We ran LDA on AuTi$_2$Zr$_2$ (space group Cmmm, No. 65) (remark: doubtful: it includes the strain energy of another functional's geometry) and found that its E$_{form}$ is -0.2 eV per atom.

We ran AM05+U on V$_2$MnBaK$_2$O$_8$ (space group P$\bar{3}$m1, No. 164) (biaxially strained by +2% in the (11$\bar{2}$0) plane) and found that its largest on-site spin moment is 4.593 μ_B.

We ran SevenNet-0 (machine-learned potential) on LiTiHf2O6 (space group I4/m) and found that its E$_{form}$ is -2.7 eV per atom.

We ran PET-OMat-S (machine-learned potential) on Pb$_2$Ba$_3$Ge$_2$ (space group Immm, No. 71) and found that its E$_{form}$ is -0.5 eV per atom.